First-principles data

crystal  symmetry  system  method  remark  result  experiment
Li2MnSiO4  Fmm2  neutral O vacancy (site 2 of 2), 32-atom cell, from the pure elements  DFT-PBEsol  -  formation energy 5.7 eV  -
MoHfS4  Cm  -  r2SCAN+D3(BJ)  doubtful  electronic density of states near the Fermi level (within about 0.4 eV) 0.136 states/eV per atom  -
HgMgS2  R3m  As_S (next to 1 Hg and 3 Mg), substituted fraction x = 1/14  DFT-r2SCAN  -  maximum atom-resolved spin moment 0.212 μB  -
Al3Zr4  Cmmm  -  rSCAN  -  electronic density of states near the Fermi level (within about 0.4 eV) 0.529 states/eV per atom  -
Pd15CdSi8  Cm  -  rVV10  -  electronic density of states near the Fermi level (within about 0.4 eV) 0.244 states/eV per atom  -
Al3CuTi2(010)  Cm  film thickness 7.7 Å  DFT-r2SCAN  -  electron work function 4.1 eV  -
SnV2GeH2  Pmm2  -  MS2  doubtful: it includes the strain energy of another functional's geometry  enthalpy of mixing ΔH_mix from the P-6m2 end members VSnH and VGeH 30.54 meV/atom  -
In3NbN4  Pm-3m  neutral Nb_In, 32-atom supercell  DFT-PBE  -  electronic density of states near the Fermi level (within about 0.4 eV) 0.314 states/eV per atom  -
In4Cu(110)  Ccce  film thickness 8.2 Å  r2SCAN+rVV10  doubtful: it includes the strain energy of another functional's geometry  γ_surf 0.8 J m⁻²  -
GeSi2N4  Pm  neutral Ge vacancy (site 1 of 2), 28-atom cell  DFT-PBE  -  average outward breathing displacement of the defect's nearest neighbours 0.013 Å; largest atomic shift in the host crystal 0.214 Å  -
Li4NH (lithium nitride hydride)  I41/a  (001) surface plane, film thickness 9.8 Å  PBE+D4  -  CBM depth below vacuum 1.3 eV  -
CdB2H8  P42nm  -  DFT-PBEsol  -  cell volume per atom 9 A^3/atom  -
Zn2SeS  P-4m2  -  PET-OMat-S (machine-learned potential)  -  enthalpy of mixing ΔH_mix from the F-43m end members ZnS and ZnSe 10.06 meV/atom  -
NiAsP  Pca21  -  PET-OMat-S (machine-learned potential)  -  ΔHf -0.3 eV/atom  -
SiC (silicon carbide)  C2  neutral Si_C (site 3 of 3), 30-atom supercell  DFT-PBEsol  -  average outward breathing displacement of the defect's nearest neighbours 0.399 Å; largest atomic shift in the host crystal 0.405 Å  -
cubic K2SiF6  Fm-3m  (110) surface, 5.7 Å film  PBE0@PBE  -  ionization potential 10.5 eV  -
GaInS2  P63mc  ultrathin sheet, layer count 2  rVV10  doubtful  hole effective mass (harmonic mean over directions) 3.066 m_0  -
GeSiO4  C2221  -  PW91  -  theoretical Eg 4.3 eV  -
Bi2Te3 (bismuth(III) telluride)  R-3m  ultrathin sheet, 1L nanosheet  PBE+D3(BJ)  -  ionization potential 5.4 eV  Bi2Te3 (R-3m): ionisation energy 5.3 eV (photoemission threshold)
Ti2ZrHfO8  I-4  neutral Cu_i, 24-atom cell, μi = μi(pure element)  SevenNet-l3i5 (machine-learned potential)  -  formation energy 3.8 eV  -
TaGe2  P6222  (0001) surface, 13.5 Å film  DFT-PBE  doubtful: it includes the strain energy of another functional's geometry  γ_surf 1.7 J m⁻²  -
wurtzite mercuric sulfide  -  -  HSEsol  -  theoretical max. energy gap near EF 0.393 eV; theoretical energy separation between the highest filled and lowest empty states 0.393 eV  HgS (P3121): band gap 2.1 eV (red form)
Si2CGe(11-20)  R3m  film thickness 7.1 Å  PW91  -  electronic density of states near the Fermi level (within about 0.2 eV) 0.205 states/eV per atom  -
SnHfSe3Te  Cm  -  PBE+D3(BJ)  -  mean interlayer d-spacing 6.219 Å  -
PtIrGeSi(100)  Pmn21  film thickness 5.4 Å  DFT-PBEsol  -  γ_surf 1.9 J m⁻²  -
NiCoSi4(100)  C2/m  film thickness 6.2 Å  DFT-PBE  doubtful: it includes the strain energy of another functional's geometry  γ_surf 1.2 J m⁻²  -
Ni6CoMn  P4/mmm  neutral V_Ni (next to 4 Mn and 8 Ni), 32-atom supercell  DFT-PBEsol  -  electronic density of states near the Fermi level (within about 0.4 eV) 1.206 states/eV per atom; spin polarization around the Fermi energy -43.84 %; total spin moment per cell 35.01 μB; maximum atom-resolved spin moment 3.352 μB  -
Ru4GeSi3  R3  neutral V_Ge, 32-atom supercell  DFT-PBE  -  average outward breathing displacement of the defect's nearest neighbours -0.067 Å; largest atomic shift in the host crystal 0.135 Å  -
Al3GaN4(010)  Cm  film thickness 6.3 Å  DFT-PBEsol  -  γ_surf 2.2 J m⁻²  -
ZnMn  Pm-3m  -  WC  -  electronic density of states near the Fermi level (within about 0.2 eV) 0.510 states/eV per atom; average Fermi velocity 2.819 10⁵ m/s; spin polarization around the Fermi energy -56.22 %; maximum atom-resolved spin moment 2.709 μB  Mn0.50Zn0.50 (alloy, β1, CsCl type, Pm-3m): ordered moment 3.4 μB (for Mn, canted, total Mn moment, neutron diffraction)
NiPdFeMn(110)  Pmm2  film thickness 8.5 Å  DFT-PBEsol  -  electron work function 4.7 eV  -
ScYLa2O6  Cm  -  DFT-r2SCAN  -  cell volume per atom 15 A^3/atom  -